{"formula": "Sn2RuLa", "sg": "Cmcm, #63", "xc": "DFT-PBE", "energy of formation [eV per atom]": -0.52}